{"formula": "C4H20Cl6Ir2O6", "sg": "P-1", "case": "ε_biax = -0.8% in the (001) plane", "xc": "r²SCAN+D3(BJ)", "remark": "doubtful", "hole mass (harmonic mean over directions) [m_e]": 8.015}
{"formula": "InSnO3", "sg": "P-31m", "xc": "r²SCAN+D3(BJ)", "hole mass (harmonic mean over directions) [m_e]": 0.824}
{"formula": "ScBN2", "sg": "R3m", "xc": "r2SCAN", "remark": "doubtful", "hole mass (harmonic mean over directions) [m_e]": 0.724}
{"formula": "Cs2InBiI6", "sg": "R3", "case": "+0.75% shear strain between [1-100] and [0001]", "xc": "PBEsol", "remark": "doubtful: the cell's symmetry or starting geometry may have kept it from a lower structure", "hole mass (harmonic mean over directions) [m_e]": 0.057, "energy relative to the unstrained cell [meV/atom]": 0.062, "shear stress [GPa]": 0.069}